[r2SCAN on HSE06 geometries] monoclinic HfO₂ (P2₁/c, No. 14), Mg on the Hf site adjacent to C on the O site, charge +1, spin 1/2, on the O site with 3 Hf at a mean 2.08 Å, about C1 symmetry, nucleus: O with 3 Hf at 2.08 to 2.23 Å and 1 Mg at 2.10 Å, 3.12 Å from the atom with the most spin: ¹⁷O nuclear quadrupole coupling e²Qq/h = 1.42 MHz, integrated spin magnetization in the atom's Voronoi volume = 0.024 electrons